First-principles data

At the r2SCAN+rVV10 level, the reaction H2Se(g) → SeH* + H* (dissociative adsorption; SeH goes to the Ga atom and H to the P atom) at two bonded surface atoms (bare Ga and bare P) on GaP(110) (clean surface) (simulation cell of area 1.25 nm²) shows a TS bond length of the new Se-Ga bond of 2.52 Å, a TS bond length of the new H-P bond of 1.69 Å, a TS bond length of the scissile Se-H bond of 1.86 Å and a lower bound on the magnitude of the unstable-mode frequency at the transition state of 777 cm-1.